r²SCAN+rVV10 + transition-state theory with a kT/h prefactor predicts that regular Si–O bond near the interface between amorphous SiO₂ and amorphous La₂O₃ on top of it (2.7 Å into the amorphous SiO2 from interface 1, total charge 0, reaction: Si-O + NH3 → Si-NH2 + H-O) (remark: one path at one site in one model; not checked against measurements) has a log10 of the zero-point-corrected forward rate per second (at 125 °C) of -18.9, a log10 of the zero-point-corrected forward rate per second (at 400 °C) of -5.7, a log10 of the zero-point-corrected reverse rate per second (at 125 °C) of -18.1 and a log10 of the zero-point-corrected reverse rate per second (at 400 °C) of -5.2.